Calculated properties

According to r2SCAN with HSE06 band edges, phosphorus at the gallium position in β-Ga2O3 (4i site at (0.09, 0, 0.29)) (remark: further charges may be stable) has an E(2+/+) - E_VBM of 4.06 eV, an E_CBM - E(2+/+) of 0.12 eV and a donor ionization energy (+/0) of 0.03 eV. At the DFT (r2SCAN) level, the (010) surface plane of monoclinic Ca5P8 (space group C2/m, no. 12) (top layer Ca, then Ca and 2 P, from the bulk band edges) shows a VBM depth below vacuum of 3.6 eV. At the DFT (r2SCAN) level, a dilute Fe solute in V5Si3 (space group P63/mcm) (remark: it replaces V; with a chemical potential of -0.6 eV for the replaced atom) shows a heat of solution ΔH_sol from the pure element of 0.23 eV. According to r2SCAN+rVV10 with HSE06 band edges, Tb on W's site in 3R-WSe2 (space group R3m) (remark: further charges may be stable; 4f levels left out) has an acceptor ionization energy (0/−) of 0.26 eV and an E_CBM - E(0/−) of 1.28 eV.